Simulation summary

* In₈Ge₂Sb₄SeS [Amm2]: BEEF-vdW (remark: doubtful: it includes the strain energy of another functional's geometry) energy of mixing from In4GeSb2Se and In4GeSb2S in the I-42m structure 0.783 meV/atom